When an α-In2Se3-type monolayer of Al2SeTe2 (Se-Al-Te-Al-Te from the bottom) (the polar form is the one with its fourfold metal below, in the reversed form with its fourfold metal above, on the polar form's lattice) is calculated with r2SCAN+rVV10 (remark: not checked against measurements), the energy relative to the polar form is 81.90 meV per 5-atom cell and the electrostatic potential step (vacuum above minus below) is 1.766 V.
When α-In$_2$Se$_3$-prototype monolayer GaInSSe$_2$ (top to bottom Se-In-S-Ga-Se) (a polar AbBaC stacking with its lattice relaxed independently, compared with the polar form whose tetrahedral metal is at the bottom) is calculated with r2SCAN+rVV10 (remark: not checked against measurements), the energy relative to the polar form is 9.52 meV per 5-atom cell.
We ran r2SCAN on 1L Ga$_2$Se$_2$Te (α-In$_2$Se$_3$ prototype, bottom→top Se-Ga-Te-Ga-Se) (in a form with one fourfold metal, as in the polar form, but sheared, on the polar form's lattice) (remark: not checked against measurements; rough, as the gap is nearly or fully closed; the gap closes away from the polar form, so it's sensitive to the k-mesh; the polar form is unstable) and found that its energy relative to the polar form is -6.62 meV per 5-atom cell.
We ran PBEsol on the Ga$_2$Se$_3$ analogue of monolayer α-In$_2$Se$_3$ (at -1% biaxial strain, in a form with both metals fourfold, on the polar form's lattice) (remark: not checked against measurements; the gap closes away from the polar form, so it's sensitive to the k-mesh) and found that its energy relative to the polar form is 92.21 meV per 5-atom cell.